First-principles data

Compound & Case & Functional & ⟨r(Cd–O_phenolic)⟩ [angstrom] & Average Cd–OH₂ bond length [angstrom] & Number of H-bonds donated by the solute to the outer waters & no. of H-bonds accepted from outer H₂O \\
\hline
[Cd(C6H4O2)2(H2O)2]²⁻ anion in water & octahedral, singlet, ligand bound by 4 phenolic O; ligand, in any protonation state: catecholate & B3LYP-D4/C-PCM with 12 explicit outer waters & 2.278 & 2.521 & 3 & 9 \\